First-principles data

Crystal & Space group & Functional & Result \\
\hline
Ba4PdTi2O10 & Cmce & r2SCAN meta-GGA & hole mass (along a) 1.4 m_e; hole mass (along c) 7.2 m_e; hole mass (along b) 18 m_e \\
rhombohedral ZnFeTi(PO4)3 & R3c & r²SCAN+U & hole mass (in the ab plane) 2.1 m_e; hole mass (along c) 14 m_e \\
Ba3InSe4Cl & I4/mcm & r²SCAN+rVV10 & hole mass (in the ab plane) 2.1 m_e; hole mass (along c) 0.73 m_e \\
monoclinic Na2CuV2O4F6·2H2O & P21/c & r2SCAN meta-GGA & hole mass (along b) 7.2 m_e; hole mass (along a) 20 m_e \\
orthorhombic NaBiZn2F8 & Cmmm & r2SCAN meta-GGA & hole mass (along a) 1.1 m_e; hole mass (along b) 3.0 m_e; hole mass (along c) 4.2 m_e \\
SrSiP2 & C2/c & r2SCAN meta-GGA & hole mass (at 2° from a) 1.9 m_e; hole mass (along b) 2.4 m_e; hole mass (at 2° from the normal to the ab plane) 8.7 m_e \\
alpha-quartz-type GaAsO4 & P3121 & r2SCAN meta-GGA & hole mass (in the ab plane) 15 m_e; hole mass (along c) 9.7 m_e \\
monoclinic SrSc2O4 & C2/c & r2SCAN meta-GGA & hole mass (along a) 1.7 m_e; hole mass (along b) 3.0 m_e; hole mass (along c) 18 m_e \\
monoclinic La2ZnMnO6 & P21/c & r²SCAN+U & hole mass (along b) 1.2 m_e; hole mass (at 14° from a) 1.8 m_e; hole mass (at 14° from the normal to the ab plane) 2.2 m_e \\
triclinic C14H11ClN4O2S & P-1 & r²SCAN+rVV10 & hole mass (at 7° from [11−1]) 7.3 m_e; hole mass (at 13° from a) 37 m_e \\
tetragonal AcVO4 & I41/amd & r2SCAN meta-GGA & hole mass (in the ab plane) 1.8 m_e; hole mass (along c) 2.6 m_e \\
monoclinic TaVO4 & P2/c & r²SCAN+U & hole mass (at 14° from c) 4.7 m_e; hole mass (along b) 10 m_e; hole mass (at 14° from the normal to the bc plane) 11 m_e \\
orthorhombic C7H6Cl2OS & P212121 & r²SCAN+rVV10 & hole mass (along a) 2.0 m_e; hole mass (along b) 5.3 m_e \\
orthorhombic Ca4AsNTe & Cmcm & r²SCAN+rVV10 & hole mass (along a) 0.41 m_e; hole mass (along c) 0.41 m_e; hole mass (along b) 0.83 m_e \\
monoclinic Cs2NaNiF6 & C2/m & r²SCAN+U & hole mass (along b) 40 m_e \\
Cs2BeTiS4 & Fddd & r²SCAN+rVV10 & hole mass (along a) 0.70 m_e; hole mass (along b) 1.9 m_e; hole mass (along c) 36 m_e \\
monoclinic Na2CrF4 & P21/c & r²SCAN+U & hole mass (at 4° from a) 6.3 m_e; hole mass (at 4° from the normal to the ab plane) 22 m_e \\
orthorhombic RaCuCmS3 & Cmcm & r²SCAN+rVV10 & hole mass (along a) 0.76 m_e; hole mass (along c) 2.0 m_e; hole mass (along b) 2.4 m_e \\
orthorhombic K3Al2Bi3 & Cmcm & r²SCAN+rVV10 & hole mass (along c) 0.25 m_e; hole mass (along b) 0.97 m_e; hole mass (along a) 1.7 m_e \\
trigonal Li2HfCl6 & P-31c & r²SCAN+rVV10 & hole mass (in the ab plane) 4.8 m_e; hole mass (along c) 0.74 m_e \\
rhombohedral Li4Tb3ErTe8 & R-3m & r²SCAN+rVV10 & hole mass (in the ab plane) 0.98 m_e; hole mass (along c) 0.31 m_e \\
triclinic C28H28Br2N2O12 & P-1 & r²SCAN+rVV10 & hole mass (at 19° from c) 2.0 m_e; hole mass (at 26° from a) 11 m_e; hole mass (at 14° from the normal to the ac plane) 38 m_e \\
tetragonal Cs2ZnPdCl6 & I4/mmm & r²SCAN+rVV10 & hole mass (in the ab plane) 2.3 m_e; hole mass (along c) 1.8 m_e \\
monoclinic SrVO(PO4) & C2/c & r²SCAN+U & hole mass (along c) 0.30 m_e; hole mass (along b) 40 m_e \\
monoclinic Ca2InRhO6 & P21/c & r2SCAN meta-GGA & hole mass (at 26° from [101]) 3.0 m_e; hole mass (along b) 4.1 m_e; hole mass (at 9° from [10−1]) 10 m_e \\
tetragonal Ca4Bi2S & I4/mmm & r²SCAN+rVV10 & hole mass (in the ab plane) 0.75 m_e; hole mass (along c) 0.16 m_e \\
orthorhombic FrMgFeF6 & Imma & r²SCAN+U & hole mass (along a) 8.2 m_e \\
trigonal AcPuZrO6 & P-31c & r2SCAN meta-GGA & hole mass (in the ab plane) 17 m_e; hole mass (along c) 38 m_e \\
monoclinic Sr2AgCl6 & P21/c & r²SCAN+rVV10 & hole mass (at 5° from the normal to the ab plane) 2.5 m_e; hole mass (along b) 12 m_e; hole mass (at 5° from a) 17 m_e \\
monoclinic NaCoF4 & P21/c & r²SCAN+U & hole mass (at 3° from c) 9.1 m_e; hole mass (along b) 37 m_e \\
tetragonal InBO2 & P41 & r2SCAN meta-GGA & hole mass (in the ab plane) 11 m_e; hole mass (along c) 2.2 m_e \\
monoclinic C13H18N2O & P21 & r²SCAN+rVV10 & hole mass (at 6° from the normal to the ab plane) 28 m_e; hole mass (along b) 40 m_e \\